Compound	System	Method	(ρ₀λ)_a, constant mean free path [×10⁻¹⁶ Ω m²]	Product of bulk resistivity and electron mean free path for current along c, with constant mean free path [×10⁻¹⁶ Ω m²]	ρλ (constant λ, from direction-averaged σ) [×10⁻¹⁶ Ω m²]
tetragonal Ni3P	at the r2SCAN equilibrium geometry	PBEsol	25.2	10.2	16.9